GGA-PBEsol predicts that a (0001) slab of titanium germanide TiGe (P6_3/mmc) (15.2 Å thick) has an E_vac − E_F of 4.7 eV.
GGA-PBEsol gives Ge5Si2C(11-20) surface (P3m1) (7.5 Å thick) (remark: doubtful: the cells may differ in a second way, such as a distortion that only some of them made, so their differences needn't come from the stated change) an E_surf of 0.5 J/m².
PET-OMAD-S (machine-learned potential) gives Pt4AlTlP3I3 (P3m1) an atomic volume of 21 Å³/atom.
GGA-PBE gives a (100) slab of lanthanum scandium telluride LaScTe (P4/nmm) (6.7 Å thick) an E_surf of 0.8 J/m².
LDA gives the (010) surface of Bi2Sb2Se3Te3 (Cm) (8.4 Å film) a theoretical min. direct gap of 0.908 eV.
r²SCAN gives a neutral Si vacancy (site 7 of 8) in GeSi15 (Amm2) (32-atom cell) a theoretical ε(lowest unoccupied) − ε(highest occupied) of 0.000 eV.
GGA-PBEsol predicts that a 2D sheet of lead selenide PbSe (Cmcm) (1L) (remark: doubtful: it includes the strain energy of another functional's geometry) has a formation energy of -0.4 eV per atom.
HSE03 predicts that a sheet of Sn2SSe (P21/m) (1 layer) has a conduction band minimum below the vacuum level of 3.3 eV.